amorphous indium gallium zinc oxide with an atomic ratio of In:Ga:Zn = 1:1:2, O atom (neighbours Ga at 1.85 Å (which has 4 O), Zn at 2.05 Å (4 O), Zn at 2.07 Å (5 O), In at 2.23 Å (6 O); 2.41 Å from the defect) at interstitial H (charge 0; as H on metal; nearest metals Zn at 1.7 Å, Ga at 2.0 Å, Zn at 2.3 Å, Ga at 2.5 Å and Ga at 3.4 Å) by r2SCAN (remark: a learned potential made the glass; the structure isn't a minimum in HSE06; this form is never the stable one in HSE06) => oxygen-17 isotropic hyperfine coupling (HFC) -32.7 MHz, smallest-magnitude principal value of the ¹⁷O hyperfine tensor -16.6 MHz, ¹⁷O hyperfine tensor eigenvalue of second-largest magnitude -16.9 MHz, ¹⁷O hyperfine principal value (largest in magnitude) -64.5 MHz
amorphous indium gallium zinc oxide with an atomic ratio of In:Ga:Zn = 1:3:6, O atom (neighbours Ga at 1.85 Å (which has 4 O), Zn at 1.93 Å (4 O), Zn at 1.98 Å (4 O); H at 2.18 Å; 2.18 Å from the defect) at interstitial H (charge 0; as H on metal; nearest metals Zn at 1.8 Å, Zn at 1.8 Å, Ga at 2.9 Å, Ga at 2.9 Å and Zn at 3.2 Å) by HSE06 on r²SCAN geometries (remark: a learned potential made the glass; the structure isn't a minimum in HSE06; this form is never the stable one in HSE06) => oxygen-17 isotropic hyperfine coupling (HFC) -47.0 MHz, smallest-magnitude principal value of the ¹⁷O hyperfine tensor -10.0 MHz, ¹⁷O hyperfine tensor eigenvalue of second-largest magnitude -11.0 MHz, ¹⁷O hyperfine principal value (largest in magnitude) -121 MHz
amorphous InGaZnO4 quenched at 3 K/ps, O atom (neighbours Zn at 1.91 Å (which has 4 O), Zn at 1.93 Å (4 O), In at 2.12 Å (5 O); H at 2.28 Å; 2.28 Å from the defect) at interstitial H (charge 0; as H on metal; nearest metals Zn at 1.7 Å, In at 2.4 Å, Ga at 2.5 Å, Ga at 2.6 Å and In at 3.0 Å) by HSE06 on r²SCAN geometries (remark: a learned potential made the glass; this form is never the stable one in HSE06) => oxygen-17 isotropic hyperfine coupling (HFC) -37.0 MHz, smallest-magnitude principal value of the ¹⁷O hyperfine tensor -4.0 MHz, ¹⁷O hyperfine tensor eigenvalue of second-largest magnitude -4.0 MHz, ¹⁷O hyperfine principal value (largest in magnitude) -102 MHz
amorphous gallium-zinc oxide (1:1 Ga:Zn), O atom (neighbours Ga at 1.84 Å (which has 3 O), Ga at 1.87 Å (4 O), Zn at 2.09 Å (5 O); 2.57 Å from the defect) at an O vacancy (charge +1; the missing O was bonded to 2 Ga and 2 Zn; nearest metals Zn at 1.9 Å, Ga at 2.0 Å, Ga at 2.5 Å, Zn at 2.6 Å and Zn at 3.1 Å) by r2SCAN (remark: not checked against measurements; a learned potential made the glass; this form is never the stable one in HSE06) => oxygen-17 isotropic hyperfine coupling (HFC) -58.5 MHz, smallest-magnitude principal value of the ¹⁷O hyperfine tensor -50.4 MHz, ¹⁷O hyperfine tensor eigenvalue of second-largest magnitude -50.9 MHz, ¹⁷O hyperfine principal value (largest in magnitude) -74.2 MHz